DFT (PBEsol) gives an atomically thin sheet of ReSSe (lattice fixed to that of WSSe) a work function of 4.3 eV.
DFT (PBEsol) gives Zr2Si (I4/mcm) (on the lattice of Ta2Si) a density of states within about 0.2 eV of the Fermi energy of 0.424 states/eV per atom, a polarization-averaged intraband plasma energy of 4.199 eV, an in-plane Drude plasma frequency of 3.881 eV, a c-axis Drude plasma frequency of 4.772 eV, a direction-averaged resistivity scaling figure of merit (ρ0λ) of 14.83 10⁻¹⁶ Ω m² and a ρλ perpendicular to the c-axis of 16.81 10⁻¹⁶ Ω m².
DFT (PBEsol) gives L12-ordered Fe₃Pt (at 3 GPa) a density of states within about 0.2 eV of the Fermi energy of 1.036 states/eV per atom, a mean Fermi velocity ⟨vF⟩ of 3.015 10⁵ m/s, a spin polarisation in the vicinity of the Fermi level of -64.94 % and a maximum atom-resolved spin moment of 2.763 μ_B. As measured, Fe3Pt (Cu3Au type, Pm-3m) at ambient pressure has an ordered moment of 2.7 μB (for Fe, 4.2 K, atomically ordered).
HSE03 predicts that Al₂InN₄Sc (P2/m, monoclinic) has a theoretical Eg (direct) of 2.965 eV.